{"formula": "Ca₂OS", "sg": "Pmmn", "xc": "r²SCAN", "formation energy [eV per atom]": -2.77}
{"formula": "Co₂Ni₂PtAl₅", "sg": "P2/m", "xc": "LDA", "remark": "doubtful: it includes the strain energy of another functional's geometry", "formation energy [eV per atom]": -0.72}
{"formula": "MoIrRh₃Ni₃", "sg": "P4̄m2", "xc": "LDA", "formation energy [eV per atom]": -0.02}
{"formula": "chalcopyrite cadmium germanium diarsenide", "xc": "PET-OMat-S (machine-learned potential)", "formation energy [eV per atom]": -0.08, "measured": "formation enthalpy -64.8 kJ/mol"}
{"formula": "SiH3F", "sg": "P21/c", "xc": "rMS-RPBEl", "remark": "doubtful: it includes the strain energy of another functional's geometry", "formation energy [eV per atom]": -0.70}
{"formula": "Zr₆CBi", "sg": "R3̄", "xc": "AM05", "formation energy [eV per atom]": -0.35}
{"formula": "Al₄CN₂O", "sg": "I4̄2m", "xc": "HSE", "formation energy [eV per atom]": -1.43}
{"formula": "Zn2HfGeO6", "sg": "R3", "xc": "r²SCAN", "formation energy [eV per atom]": -2.34}